r2SCAN+rVV10 on rescaled rev-vdW-DF2 geometries gives one Sn_Si substitutional defect at 5.1 Å depth under the C49-TiSi₂(021) surface with Si termination (axes a < c < b) (remark: the same calculation in rev-vdW-DF2 missed its lab check on pure metals; the real surface would probably be partly covered by its own adatoms) an E_sub (Sn replacing Si, solid α-Sn and solid Si references) of 1.28 eV.